First-principles data

With RPBE, we obtain for a single Ir atom adsorbed on W(110) at a biaxial strain of −3% (remark: the same calculation in r2SCAN+rVV10 missed its lab check on metal adatoms) an adatom binding energy relative to the free atom (negative = bound) of -6.985 eV. Calculations on a ruthenium-for-silicon substitution (Ru_Si) in beta-silicon carbide (neutral charge state, defect density 1×10²⁰ cm⁻³) with HSE06 (partly with r2SCAN force constants) + T-matrix and Boltzmann transport (remark: the same calculation in r2SCAN missed its lab check; from a small supercell, whose images affect the defect strongly) yield a mean phonon-defect scattering rate at 2 THz (mass perturbation only) of 0.55 ns⁻¹, a mean phonon-defect scattering rate at 3 THz (mass perturbation only) of 4.0 ns⁻¹, a mean phonon-defect scattering rate at 4 THz (mass perturbation only) of 24 ns⁻¹, a mean phonon-defect scattering rate at 6 THz (mass perturbation only) of 340 ns⁻¹, a mean phonon-defect scattering rate at 8 THz (mass perturbation only) of 92 ns⁻¹ and a mean phonon-defect scattering rate at 12 THz (mass perturbation only) of 57 ns⁻¹. With r2SCAN meta-GGA, we obtain for an O atom (bonded to 1 In and 2 Ga; 3.51 Å from the defect) at an O vacancy (charge 0; the missing O was bonded to 2 In and 2 Zn; nearest metals In at 1.4 Å, Zn at 1.8 Å, In at 2.4 Å, Zn at 2.8 Å and In at 3.8 Å) in InGaZnO4 in the amorphous state (remark: such values missed their lab check; a learned potential made the glass) a ¹⁷O quadrupolar coupling constant C_Q of 5.43 MHz and an EFG asymmetry parameter η of 0.34. Calculations on an In atom (bonded to 5 O; 3.99 Å from the defect) at an O vacancy holding one H (charge +1; as H on metal; the missing O was bonded to 1 In and 2 Ga; nearest metals Ga at 1.7 Å, In at 2.0 Å, Ga at 2.8 Å, Ga at 2.9 Å and Ga at 3.3 Å) in amorphous indium gallium zinc oxide with an atomic ratio of In:Ga:Zn = 2:3:1 with r2SCAN meta-GGA (remark: not checked against measurements; a learned potential made the glass; without the cell's charged background, about 0.2 eV higher per unit of positive charge; with the core hole its sign may differ) yield an In 1s binding energy shift in the initial-state approximation, relative to the In mean in the pristine film of 0.38 eV and an initial-state In 1s core-level binding energy shift relative to the same atom in the defect-free structure of -0.09 eV.